PbK4CTe in R3m; PBE+D3(BJ); ρ 2.971 g/cm³; mean nearest-neighbour distance 2.949 Å; cell length a 5.468 Å; lattice parameter c 32.60 Å; mean distance between the tellurium site and the 7 closest atoms 3.433 Å
zincblende Si0.5Ge0.5 in F-43m; DFT (PBE); calculated minimum direct band gap 1.333 eV
TiZrGeSi3 in C2, +2% equibiaxial strain in (001), other strain components zero; DFT-LDA; N(E) within ~0.2 eV of E_F 0.354 states/eV per atom; strain-induced change in total energy 11.40 meV/atom; mean biaxial stress (tension positive) 6.136 GPa
Pd3Mg in Cmmm, uniaxial [001] strain of -2.4%; DFT (PBE); cell length a 5.717 Å; b-axis length 7.543 Å; lattice parameter c 2.877 Å; ρ 9.198 g/cm³; mean nearest-neighbour distance 2.769 Å; smallest first-neighbour distance of magnesium 2.769 Å
lautite (CuAsS) in Pnma; PBE+D3(BJ); N(E) within ~0.4 eV of E_F 0.094 states/eV per atom
rutile (titania), uniaxial [001] strain of -2.4%; PBE+U (remark: doubtful); conduction-band effective mass 0.86 mₑ; vs experimental value: unstrained TiO2 (anatase, I41/amd): electron mass = 1 m_e (approximate)
VMoTe4 in P-6m2; DFT (PBEsol); magnetic moment 0.14 μB/atom
rocksalt gallium(III) nitride in Fm-3m, -1.5% (001) biaxial strain; DFT (PBE); ρ 7.233 g/cm³; mean nearest-neighbour distance 2.105 Å; smallest first-neighbour distance of gallium 2.105 Å; longest Ga bond length in the first coordination shell 2.170 Å; (001) out-of-plane strain 1.552 %; vs experimental value: unstrained GaN (hexagonal, P63mc): density = 6.1 g/cm³ (293 K)
Sr2Cl2BrI in R3m, +2.4% (0001) biaxial strain; DFT (PBE); cell length a 4.942 Å; lattice parameter c 30.50 Å; ρ 3.497 g/cm³; mean nearest-neighbour distance 3.088 Å; smallest first-neighbour distance of chlorine 2.978 Å; longest Cl bond length in the first coordination shell 2.981 Å
CuAu-ordered Ga0.5In0.5Sb, at 1.5 GPa; r2SCAN0; calculated E_g 1.40 eV; vs experimental value: Ga0.5In0.5Sb (alloy, F-43m) at ambient pressure: band gap = 0.43 eV
ScInS3, two-dimensional (2D) nanosheet; HSEsol (remark: doubtful); electron affinity 4.42 eV
TlScF4 in P4/mmm; DFT-LDA (remark: doubtful: the cell is unstable against strain in DFT); C11 194.8 GPa; C12 13.32 GPa; C13 17.60 GPa; C33 98.66 GPa; C44 -44.72 GPa
yttrium orthoaluminate in R-3c; DFT (PBE); relative energy vs. the Pm-3m polymorph -104.5 meV/atom
CaZrBi2 in R-3m; DFT (PBE); N(E) within ~0.2 eV of E_F 0.280 states/eV per atom; mean magnitude of the group velocity on the Fermi surface 5.438 10⁵ m/s
Al5PAs3Sb in Imm2; DFT (PBEsol); calculated E_g 1.06 eV
Re2MoTa in P2/m; DFT (r2SCAN); N(E) within ~0.2 eV of E_F 0.721 states/eV per atom; mean magnitude of the group velocity on the Fermi surface 5.606 10⁵ m/s